{"compound": "Mg2As2O7", "space_group": "No. 4", "method": "r²SCAN", "net magnetic moment μ [μB per atom]": 0.0}
{"compound": "LiZnSnSbO6", "space_group": "R3", "method": "r2SCAN+rVV10", "highest hole effective mass in any crystal direction [m_0]": 4.07, "vertical energy spacing from the valence band edge to the next band below [eV]": 0.19}
{"compound": "orthorhombic Ca3AsN", "system": "(0 1 0) facet", "method": "r2SCAN+rVV10", "surface energy [J/m2]": 1.0}
{"compound": "Cs2NaGdH6", "space_group": "No. 225", "method": "r²SCAN", "ρ [g/cm3]": 3.73, "atomization energy per atom [eV per atom]": 2.39}
{"compound": "Ba8MnFe3S16", "space_group": "No. 6", "system": "neutral S vacancy (V_S), S-rich chemical potentials", "method": "r2SCAN+rVV10", "ΔEf [eV]": 1.0}
{"compound": "Zr4N5", "space_group": "No. 166", "method": "r²SCAN", "heat of formation [eV per atom]": -1.8}
{"compound": "Ti24TaN26", "space_group": "No. 156", "method": "r²SCAN", "bulk elastic modulus [GPa]": 297}
{"compound": "Ba3RuO6", "space_group": "No. 14", "method": "r2SCAN+rVV10", "ρ [g/cm3]": 6.15, "energy relative to competing phases [meV per atom]": 65, "atomization energy per atom [eV per atom]": 5.37}
{"compound": "NaTaPd6", "space_group": "No. 123", "system": "(1 0 0) facet", "method": "r²SCAN", "work function φ [eV]": 3.3}
{"compound": "GeW9O30", "space_group": "No. 2", "method": "r2SCAN+U", "atomic volume [A^3/atom]": 13}
{"compound": "Na2ZnH2Te", "space_group": "No. 62", "method": "an optimally tuned hybrid with spin-orbit coupling", "computed bandgap energy [eV]": 4.0}
{"compound": "Ca4Cu3Ga", "space_group": "No. 26", "method": "r²SCAN", "net magnetic moment μ [μB per atom]": 0.0}
{"compound": "SrCa(O2)(OH)2", "space_group": "C2/m", "method": "r²SCAN", "ρ [g/cm3]": 3.17, "energy relative to competing phases [meV per atom]": 33, "atomization energy per atom [eV per atom]": 4.50}
{"compound": "B82-Zr2Al", "space_group": "No. 194", "system": "(21-30) facet", "method": "r²SCAN", "surface energy [J/m2]": 1.9}
{"compound": "RbCa2Th2Ti4VO16", "space_group": "No. 15", "method": "r²SCAN", "elastic shear modulus [GPa]": 51, "Young's modulus of elasticity [GPa]": 134}
{"compound": "Sr2BiBr", "space_group": "No. 141", "method": "r2SCAN+rVV10", "atomic volume [A^3/atom]": 37}
{"compound": "BaPb2S3", "space_group": "No. 71", "system": "(0 0 1) facet", "method": "r2SCAN+rVV10", "surface energy [J/m2]": 0.4}
{"compound": "Sr4Ti3GeO12", "space_group": "No. 166", "method": "r²SCAN", "net magnetic moment μ [μB per atom]": 0.0}
{"compound": "AgAu2TaSe4", "space_group": "P-42m", "method": "HSE06", "computed lowest direct bandgap [eV]": 2.16, "computed band gap with SOC [eV]": 1.51}
{"compound": "CsKZn2O3", "space_group": "No. 8", "method": "HSE06", "computed lowest direct bandgap [eV]": 3.14, "computed band gap with SOC [eV]": 3.14, "ρ [g/cm3]": 4.82, "energy relative to competing phases [meV per atom]": 42}
{"compound": "Ta3P", "space_group": "I-42m", "method": "r2SCAN+rVV10", "elastic shear modulus [GPa]": 76, "Young's modulus of elasticity [GPa]": 205}
{"compound": "Cu13Ta6Nb6O36", "space_group": "No. 12", "system": "compare: mixture", "method": "RPBE", "volume calculated with the RPBE functional [A^3/atom]": 14.81, "E_form (GGA-RPBE) [eV per atom]": -1.857, "maximum atomic moment m_max at the RPBE level [μB]": 0.07}
{"compound": "LaOs2Ge2", "space_group": "No. 139", "method": "r²SCAN", "heat of formation [eV per atom]": -0.5}
{"compound": "Al2SiS2", "space_group": "No. 164", "method": "r2SCAN+D4", "atomic volume [A^3/atom]": 22}
{"compound": "V13O16", "space_group": "No. 121", "method": "r2SCAN+U", "atomic volume [A^3/atom]": 10}
{"compound": "Hf2CI2", "space_group": "No. 164", "system": "(0001) facet", "method": "r2SCAN+rVV10", "work function φ [eV]": 3.5}
{"compound": "Ca5Si3", "space_group": "P63/mcm", "method": "r²SCAN", "remark": "the magnetic order is undecided", "net magnetic moment μ [μB per atom]": 0.0}
{"compound": "KNaCuNbOTe3", "space_group": "No. 14", "method": "HSE06", "computed lowest direct bandgap [eV]": 2.00, "computed band gap with SOC [eV]": 1.91}
{"compound": "Th3Pd2Ge4", "space_group": "No. 12", "system": "(0 0 1) facet", "method": "r²SCAN", "work function φ [eV]": 3.8}
{"compound": "SrCa2SnTe4", "space_group": "No. 8", "method": "HSE06", "computed bandgap energy [eV]": 1.0}
{"compound": "HgBe2Se3", "space_group": "No. 20", "method": "an optimally tuned hybrid with spin-orbit coupling", "computed bandgap energy [eV]": 2.8}
{"compound": "L21 Ni2HfGa", "method": "r²SCAN", "elastic shear modulus [GPa]": 38, "Young's modulus of elasticity [GPa]": 107}